Computed values

- orthorhombic Fe₂Co (space group Fmmm), -1.5% isotropic strain within the (010) plane: DFT (PBEsol) net magnetization 2.2 Bohr magnetons per atom
- trigonal Ta₅NbC₆ (space group P3̄m1): DFT (r2SCAN) (remark: doubtful: it includes the strain energy of another functional's geometry) formation enthalpy -0.7 eV/atom